Calculated properties

According to DFT-PBEsol, Mn4FeRu3Ni4Sn4 [#215] has a density of states within about 0.4 eV of the Fermi level of 0.676 states/eV per atom, a spin polarisation near the Fermi level of -2.77 % and a largest spin moment on one atom of 3.434 μB.

At the vdW-DF level, Fe4Pd4Pt5 [#87] shows a density of states within about 0.4 eV of the Fermi level of 0.848 states/eV per atom, a spin polarisation near the Fermi level of -38.63 % and a largest spin moment on one atom of 3.052 μB.

According to DFT-HSE06, Ag3Rh3Ir6Al4 [#8] (at a pressure of 8 GPa) has a density of states within about 0.4 eV of the Fermi level of 0.563 states/eV per atom.

According to DFT-PBEsol, Pt6Ni5Si [#65] has a density of states within about 0.4 eV of the Fermi level of 1.317 states/eV per atom, a spin polarisation near the Fermi level of -32.00 % and a largest spin moment on one atom of 0.666 μB.

At the r2SCAN+SOC level, La4Bi3Te [#65] shows a density of states within about 0.4 eV of the Fermi level of 0.358 states/eV per atom.

According to BLYP, Rh2AgGe [#225] has a density of states within about 0.4 eV of the Fermi level of 0.597 states/eV per atom.

At the rev-vdW-DF2 level, NbSe2 [#194] (under uniaxial strain of -3% in the [1-100] direction) shows a density of states within about 0.4 eV of the Fermi level of 0.605 states/eV per atom, an energy relative to the unstrained cell of 8.429 meV/atom and a uniaxial stress, positive in tension of -4.179 GPa.

At the DFT-r2SCAN level, PtFe15 [Pm-3m] (-1% uniaxial strain along [001]) shows a density of states within about 0.4 eV of the Fermi level of 0.605 states/eV per atom, a spin polarisation near the Fermi level of -41.98 % and a largest spin moment on one atom of 2.698 μB.

At the DFT-HSE06 level, Y3Ni3Zn2N2 [#166] shows a density of states within about 0.4 eV of the Fermi level of 0.286 states/eV per atom.

At the DFT-PBEsol level, Pd2Au8InSn [#2] shows a density of states within about 0.4 eV of the Fermi level of 0.320 states/eV per atom.

According to DFT-r2SCAN, MoPt2Cd [P4/mmm] has a density of states within about 0.4 eV of the Fermi level of 0.531 states/eV per atom.

According to r2SCAN+SOC, Mo5Ge3 [#140] (+1.5% [001] uniaxial strain, lateral dimensions fixed) has a density of states within about 0.4 eV of the Fermi level of 0.658 states/eV per atom.

At the DFT-PBEsol level, LaIrBiO6 [P-31c] (on the lattice of LaIrSbO6) shows a density of states within about 0.4 eV of the Fermi level of 0.437 states/eV per atom, a spin polarisation near the Fermi level of -29.60 % and a largest spin moment on one atom of 0.604 μB.

According to DFT (LDA), InB2NAs2 [#156] has a density of states within about 0.4 eV of the Fermi level of 0.184 states/eV per atom.

At the DFT (LDA) level, Fe10CoPt [#2] shows a density of states within about 0.4 eV of the Fermi level of 0.775 states/eV per atom, a spin polarisation near the Fermi level of -16.61 % and a largest spin moment on one atom of 2.647 μB.

According to WC, B4Al3NAs6 [#160] has a density of states within about 0.4 eV of the Fermi level of 0.075 states/eV per atom.

At the DFT-r2SCAN level, MnAu2In [#47] shows a density of states within about 0.4 eV of the Fermi level of 0.362 states/eV per atom, a largest spin moment on one atom of 4.352 μB and an orbital moment of the most magnetic element of -0.010 μB.

At the DFT-r2SCAN level, Li2GaMnSe4 [P2/m] (spins alternating (001) planes) shows a density of states within about 0.4 eV of the Fermi level of 0.226 states/eV per atom and a largest spin moment on one atom of 3.878 μB.

At the vdW-DF level, Pd2AgCu3 [#139] (I4/mmm atomic arrangement with 56% mixed pairs) shows a density of states within about 0.4 eV of the Fermi level of 0.268 states/eV per atom.

At the DFT-PBEsol level, HfC12 [#225] (keeping the HfB12 lattice) shows a density of states within about 0.4 eV of the Fermi level of 0.429 states/eV per atom.

At the rev-vdW-DF2 level, VSb3S8 [#166] (keeping the VSb3Se8 lattice) shows a density of states within about 0.4 eV of the Fermi level of 0.422 states/eV per atom, a spin polarisation near the Fermi level of 1.66 % and a largest spin moment on one atom of 0.392 μB.

According to DFT-r2SCAN, ordered ZrSe1.2Te0.8 [#164] (under biaxial strain of -0.5% in the (0001) plane) has a density of states within about 0.4 eV of the Fermi level of 0.228 states/eV per atom.

At the revTPSS level, ZrMo2Si3C6 [#156] shows a density of states within about 0.4 eV of the Fermi level of 0.320 states/eV per atom.

At the DFT-HSE06 level, MnIrZn4 [#12] (under uniaxial strain of +0.5% in the [100] direction) shows a density of states within about 0.4 eV of the Fermi level of 0.164 states/eV per atom and a largest spin moment on one atom of 4.261 μB.

At the DFT-HSE06 level, Ta2Nb2Cr6CoNi [#10] shows a density of states within about 0.4 eV of the Fermi level of 0.803 states/eV per atom.

According to DFT-PBEsol, CuClI [#2] (P-1 atomic arrangement with 54% mixed pairs) has a density of states within about 0.4 eV of the Fermi level of 0.533 states/eV per atom.

According to DFT-PBEsol, FePd3Pt5 [Imm2] (spins ferromagnetic) has a density of states within about 0.4 eV of the Fermi level of 1.028 states/eV per atom, a spin polarisation near the Fermi level of -5.50 % and a largest spin moment on one atom of 3.311 μB.

According to r2SCAN+rVV10, ordered Ba0.5Ca1.5Pt3Cu [#160] has a density of states within about 0.4 eV of the Fermi level of 0.438 states/eV per atom.

At the DFT-HSE06 level, TiFe2In [#123] (up-up-down-down antiferromagnetic order) shows a density of states within about 0.4 eV of the Fermi level of 0.384 states/eV per atom and a largest spin moment on one atom of 2.714 μB.

At the TPSS level, Ba5Ga6 [#187] shows a density of states within about 0.4 eV of the Fermi level of 0.618 states/eV per atom.

At the DFT-HSE06 level, ordered Ba0.5Sr0.5Si2 [#191] shows a density of states within about 0.4 eV of the Fermi level of 0.425 states/eV per atom.

At the DFT-HSE06 level, Nb2Ni [#69] (chemically ordered, Fmm2) shows a density of states within about 0.4 eV of the Fermi level of 0.650 states/eV per atom.